Computed values

When Ti₃AlC in Pm3̄m, no. 221 is calculated with r²SCAN, the theoretical E_gap is 0.0 eV.